Computed values

## HgZn₅Se₆ (C222)
Stillinger-Weber (force field) results
remark: without LO-TO splitting
highest-frequency Γ mode without LO–TO splitting: 330 1/cm

## BaBi₂O₄ (C2/m), P = 4.5 GPa
r2SCAN+D3(BJ) results
longest Bi bond length in the first coordination shell: 2.301 angstrom
volumetric change: -10.56 %

## PbSi₄C₅ (I4̄)
PET-OMAD-S+D3(BJ) (machine-learned potential) results
elastic tensor component C44: 191.0 GPa
Hill-averaged Poisson ratio: 0.209
longitudinal wave speed c_L in a polycrystal: 8.327 km/s
transverse acoustic velocity v_T in polycrystalline form: 5.053 km/s
Debye temperature derived from elastic moduli: 740.1 K

## Mo2NbSi2 (P4/mbm)
SevenNet-l3i5 (machine-learned potential) results
mean atomic volume: 15.2 Å^3/atom

## VW₂CN₂ (C2)
vdW-DF-C09 results
remark: doubtful: it includes the strain energy of another functional's geometry
formation energy: -0.88 eV atom⁻¹

## WO₃ (Pm3̄m), (111) in-plane biaxial strain of +1.2%
DD-PBE0 results
theoretical bandgap: 1.48 eV
measured: unstrained WO3 (P21/c): band gap 2.7 eV

## WNbGeSi3 (Cm)
GGA-PBEsol results
formation energy: -0.43 eV atom⁻¹

## Mg3CdS4 (P-43m), -0.75% uniaxial strain along [001]
GGA-PBEsol results
remark: without LO-TO splitting
highest-frequency Γ mode without LO–TO splitting: 342 1/cm